First-principles data

Calculations on NbCoP [P-62m] with GGA-PBEsol yield a lowest optical phonon at the zone centre (negative if imaginary) of 163.0 cm⁻¹. Calculations on Co2NiCuAl4 [Amm2, no. 38] with SG4 yield a density of states within about 0.4 eV of the Fermi level of 0.498 states/eV per atom. Calculations on RaAg2SiSe4 [I222, no. 23] with r2SCAN meta-GGA yield a lattice constant a of 6.946 Å, a lattice constant b of 7.450 Å, a lattice constant c of 8.494 Å, a density of 5.937 g/cm³, a mean distance to the nearest neighbour of 2.506 Å and a shortest distance between two atoms of 2.285 Å. With HSE06 hybrid DFT, we obtain for the RbScTe2(11-20) surface [P63/mmc, no. 194] (d_slab = 10.6 Å) an ionization energy of 4.47 eV. With GGA-PBEsol, we obtain for a B_{N} center in Zr2InN [P63/mmc, no. 194] (1/8 substitution) a density of states within about 0.4 eV of the Fermi level of 0.387 states/eV per atom. Calculations on the (001) surface of NiCu [I41/amd] (5.2 Å film) with r2SCAN meta-GGA yield a density of states within about 0.2 eV of the Fermi level of 0.835 states/eV per atom, a spin polarisation near the Fermi level of -73.24 % and a largest spin moment on one atom of 0.793 μB. With HSE06 hybrid DFT, we obtain for Pt5NiGe3 [Amm2, no. 38] a calculated band gap of 0.00 eV. Calculations on Ag substituting for Co in D019 MoCo3 [P63/mmc] (1 in 18) with HISS yield a density of states within about 0.4 eV of the Fermi level of 0.397 states/eV per atom, a spin polarisation near the Fermi level of 15.51 %, a net spin moment of the cell of 34.62 μB and a largest spin moment on one atom of 2.033 μB.